{"formula": "MoV₃", "sg": "Cmcm, No. 63", "case": "(010) face, 8.4 Å thin film", "xc": "r2SCAN+SOC", "WF [eV]": 4.70}